When antiperovskite Mn3PtN (Pm-3m) is calculated with r²SCAN, the spin polarisation of the current, negative for the minority spin is 0.0 %, the lowest plasma frequency of any direction is 2.40 eV, the highest plasma frequency of any direction is 2.40 eV, the resistivity times mean free path is 27.7 10⁻¹⁶ Ω m², the resistivity times mean free path, along the best axis is 27.7 10⁻¹⁶ Ω m² and the resistivity times mean free path, along the worst axis is 27.7 10⁻¹⁶ Ω m².
We ran r2SCAN+rVV10 on Pt$_2$B (P6$_3$/mmc) and found that its spin polarisation of the current, negative for the minority spin is 0.0 %, its root-mean-square Fermi velocity is 5.45 10⁵ m/s, its lowest plasma frequency of any direction is 5.61 eV, its resistivity times mean free path is 8.5 10⁻¹⁶ Ω m², its resistivity times mean free path, along the best axis is 7.9 10⁻¹⁶ Ω m² and its resistivity times mean free path, along the worst axis is 10.1 10⁻¹⁶ Ω m².
When NaTc$_3$O$_9$ (P$\bar{3}$m1) is calculated with r²SCAN, the spin polarisation of the current, negative for the minority spin is 0.0 %, the lowest plasma frequency of any direction is 5.09 eV, the highest plasma frequency of any direction is 5.42 eV, the resistivity times mean free path is 12.3 10⁻¹⁶ Ω m², the resistivity times mean free path, along the best axis is 11.8 10⁻¹⁶ Ω m² and the resistivity times mean free path, along the worst axis is 13.3 10⁻¹⁶ Ω m².
We ran r²SCAN on LaYSe$_4$ (P4mm) and found that its spin polarisation of the current, negative for the minority spin is 0.0 %, its lowest plasma frequency of any direction is 0.21 eV, its highest plasma frequency of any direction is 6.35 eV, its resistivity times mean free path is 24.2 10⁻¹⁶ Ω m², its resistivity times mean free path, along the best axis is 16.1 10⁻¹⁶ Ω m² and its root-mean-square Fermi velocity is 13.20 10⁵ m/s.
We ran r²SCAN on Mg$_3$Co$_2$Ge$_3$ (Cmcm) and found that its spin polarisation of the current, negative for the minority spin is 0.0 %, its lowest plasma frequency of any direction is 2.46 eV, its highest plasma frequency of any direction is 4.57 eV, its resistivity times mean free path is 18.8 10⁻¹⁶ Ω m², its resistivity times mean free path, along the best axis is 10.7 10⁻¹⁶ Ω m² and its resistivity times mean free path, along the worst axis is 31.8 10⁻¹⁶ Ω m².
When BaCaCu$_2$P$_2$ (P$\bar{3}$m1) is calculated with r²SCAN, the spin polarisation of the current, negative for the minority spin is 0.0 %.
When LaNi$_2$Sn$_2$ (P4/nmm) is calculated with r²SCAN, the spin polarisation of the current, negative for the minority spin is 0.0 %, the lowest plasma frequency of any direction is 3.75 eV, the highest plasma frequency of any direction is 4.57 eV, the resistivity times mean free path is 13.3 10⁻¹⁶ Ω m², the resistivity times mean free path, along the best axis is 11.7 10⁻¹⁶ Ω m² and the resistivity times mean free path, along the worst axis is 18.6 10⁻¹⁶ Ω m².
When NiAs-type RhBi (P6$_3$/mmc) is calculated with r²SCAN, the spin polarisation of the current, negative for the minority spin is 0.0 %, the lowest plasma frequency of any direction is 5.70 eV, the highest plasma frequency of any direction is 6.71 eV, the resistivity times mean free path is 9.4 10⁻¹⁶ Ω m², the resistivity times mean free path, along the best axis is 8.5 10⁻¹⁶ Ω m² and the resistivity times mean free path, along the worst axis is 11.7 10⁻¹⁶ Ω m².
We ran r2SCAN+rVV10 on Ti$_2$Mo$_3$Si$_3$ (P1) and found that its spin polarisation of the current, negative for the minority spin is 0.0 %, its Fermi velocity is 1.69 10⁵ m/s, its lowest plasma frequency of any direction is 1.56 eV, its resistivity times mean free path is 30.6 10⁻¹⁶ Ω m², its resistivity times mean free path, along the best axis is 27.5 10⁻¹⁶ Ω m² and its resistivity times mean free path, along the worst axis is 35.2 10⁻¹⁶ Ω m².
When Li2Rh3B2 (Pbam) is calculated with r2SCAN+rVV10, the spin polarisation of the current, negative for the minority spin is 0.0 %, the root-mean-square Fermi velocity is 6.15 10⁵ m/s, the lowest plasma frequency of any direction is 3.57 eV, the resistivity times mean free path is 22.3 10⁻¹⁶ Ω m², the resistivity times mean free path, along the best axis is 18.2 10⁻¹⁶ Ω m² and the resistivity times mean free path, along the worst axis is 27.2 10⁻¹⁶ Ω m².
When Hf$_4$Nb$_5$H$_7$ (I4mm) is calculated with r²SCAN, the spin polarisation of the current, negative for the minority spin is 0.0 %, the lowest plasma frequency of any direction is 1.85 eV, the highest plasma frequency of any direction is 5.42 eV, the resistivity times mean free path is 9.6 10⁻¹⁶ Ω m², the resistivity times mean free path, along the best axis is 6.9 10⁻¹⁶ Ω m² and the resistivity times mean free path, along the worst axis is 42.3 10⁻¹⁶ Ω m².
When LaIr$_2$B$_2$ (Fddd) is calculated with r2SCAN+rVV10, the spin polarisation of the current, negative for the minority spin is 0.0 %, the root-mean-square Fermi velocity is 4.37 10⁵ m/s, the lowest plasma frequency of any direction is 2.96 eV, the resistivity times mean free path is 17.2 10⁻¹⁶ Ω m², the resistivity times mean free path, along the best axis is 12.5 10⁻¹⁶ Ω m² and the resistivity times mean free path, along the worst axis is 23.4 10⁻¹⁶ Ω m².
When W$_2$NiB$_2$ (Immm) is calculated with r²SCAN, the spin polarisation of the current, negative for the minority spin is 0.0 %, the lowest plasma frequency of any direction is 3.32 eV, the highest plasma frequency of any direction is 3.47 eV, the resistivity times mean free path is 18.1 10⁻¹⁶ Ω m², the resistivity times mean free path, along the best axis is 17.9 10⁻¹⁶ Ω m² and the resistivity times mean free path, along the worst axis is 18.5 10⁻¹⁶ Ω m².
We ran r²SCAN on TaSeS (P3m1) and found that its spin polarisation of the current, negative for the minority spin is 0.0 %, its lowest plasma frequency of any direction is 2.25 eV, its highest plasma frequency of any direction is 5.40 eV, its resistivity times mean free path is 13.9 10⁻¹⁶ Ω m², its resistivity times mean free path, along the best axis is 10.4 10⁻¹⁶ Ω m² and its resistivity times mean free path, along the worst axis is 44.3 10⁻¹⁶ Ω m².
When Li$_5$B$_4$C$_6$ (C2/m) is calculated with r2SCAN+rVV10, the spin polarisation of the current, negative for the minority spin is 0.0 %, the root-mean-square Fermi velocity is 5.32 10⁵ m/s, the lowest plasma frequency of any direction is 2.13 eV, the resistivity times mean free path is 26.8 10⁻¹⁶ Ω m², the resistivity times mean free path, along the best axis is 17.3 10⁻¹⁶ Ω m² and the resistivity times mean free path, along the worst axis is 61.1 10⁻¹⁶ Ω m².
When ScRuP (Pnma) is calculated with r²SCAN, the spin polarisation of the current, negative for the minority spin is 0.0 %, the lowest plasma frequency of any direction is 2.04 eV, the highest plasma frequency of any direction is 2.58 eV, the resistivity times mean free path is 28.6 10⁻¹⁶ Ω m², the resistivity times mean free path, along the best axis is 23.1 10⁻¹⁶ Ω m² and the resistivity times mean free path, along the worst axis is 37.1 10⁻¹⁶ Ω m².
We ran r²SCAN on CsY3Zn4Te2 (P63/mmc) and found that its spin polarisation of the current, negative for the minority spin is 0.0 %, its highest plasma frequency of any direction is 2.45 eV, its resistivity times mean free path is 54.5 10⁻¹⁶ Ω m², its resistivity times mean free path, along the best axis is 39.2 10⁻¹⁶ Ω m² and its root-mean-square Fermi velocity is 3.61 10⁵ m/s.
When Sr$_3$Tl$_2$Br$_2$ (I4/mmm) is calculated with r2SCAN+rVV10, the spin polarisation of the current, negative for the minority spin is 0.0 %, the root-mean-square Fermi velocity is 7.45 10⁵ m/s, the resistivity times mean free path is 27.0 10⁻¹⁶ Ω m², the resistivity times mean free path, along the best axis is 18.0 10⁻¹⁶ Ω m² and the highest plasma frequency of any direction is 4.77 eV.
When Ca$_7$Zn$_4$Ga$_4$ (P$\bar{4}$3m) is calculated with r2SCAN+rVV10, the spin polarisation of the current, negative for the minority spin is 0.0 %, the root-mean-square Fermi velocity is 2.10 10⁵ m/s, the lowest plasma frequency of any direction is 0.90 eV, the resistivity times mean free path is 134.7 10⁻¹⁶ Ω m², the resistivity times mean free path, along the best axis is 134.7 10⁻¹⁶ Ω m² and the resistivity times mean free path, along the worst axis is 134.7 10⁻¹⁶ Ω m².
We ran r2SCAN+rVV10 on Ca$_5$Au$_2$ (C2/c) and found that its spin polarisation of the current, negative for the minority spin is 0.0 %, its root-mean-square Fermi velocity is 3.62 10⁵ m/s, its lowest plasma frequency of any direction is 2.74 eV, its resistivity times mean free path is 22.7 10⁻¹⁶ Ω m², its resistivity times mean free path, along the best axis is 20.0 10⁻¹⁶ Ω m² and its resistivity times mean free path, along the worst axis is 24.6 10⁻¹⁶ Ω m².
We ran r²SCAN on Ir$_4$CdB$_3$ (Pmmm) and found that its spin polarisation of the current, negative for the minority spin is 0.0 %, its lowest plasma frequency of any direction is 3.23 eV, its highest plasma frequency of any direction is 6.34 eV, its resistivity times mean free path is 13.1 10⁻¹⁶ Ω m², its resistivity times mean free path, along the best axis is 9.1 10⁻¹⁶ Ω m² and its resistivity times mean free path, along the worst axis is 36.2 10⁻¹⁶ Ω m².
When CsRh2As2 (I4/mmm) is calculated with r²SCAN, the spin polarisation of the current, negative for the minority spin is 0.0 %.
We ran r²SCAN on Th$_3$C$_2$N (P$\bar{3}$m1) and found that its spin polarisation of the current, negative for the minority spin is 0.0 %.
When Zr$_5$RuSn$_2$ (I4/mcm) is calculated with r2SCAN+rVV10, the spin polarisation of the current, negative for the minority spin is 11 %, the root-mean-square Fermi velocity is 2.36 10⁵ m/s, the lowest plasma frequency of any direction is 1.94 eV, the resistivity times mean free path is 22.3 10⁻¹⁶ Ω m², the resistivity times mean free path, along the best axis is 14.4 10⁻¹⁶ Ω m² and the resistivity times mean free path, along the worst axis is 30.8 10⁻¹⁶ Ω m².